Task: estimate the hybrid DFT (HSE06) result for an O vacancy with Mg in place of Hf beside it near the interface of amorphous HfO2 on amorphous In2O3 (d_int = 0.0 Å (in a-HfO2, from interface #1)) (remark: one site in one model; a metastable level; involves a charge at which the stack's own anions bond to each other; this method missed its lab check).
Answer: transition level above valence band of amorphous In2O3 (+2/+1) 1.66 eV